First-principles data

Task: estimate the r2SCAN result for Cl1 O3 Rb1 U1 in P21/m.
Answer: ρ 5.30 g/cm³ and cohesive energy (E_coh) 5.60 eV per atom

Q: What does HSE06 give for O7 S1 Si2 in C2221?
A: The mean atomic volume is 15 Å3/atom.

Task: estimate the r2SCAN result for Ir1 Lu1 Sn1 Zn1 in F-43m.
Answer: ρ 12.68 g/cm³, cohesive energy (E_coh) 4.49 eV per atom and total DOS at the Fermi energy 0.391 per eV per atom

Q: What does HSE06 give for alpha-platinic oxide in P-3m1?
A: The calculated smallest direct gap is 3.61 eV.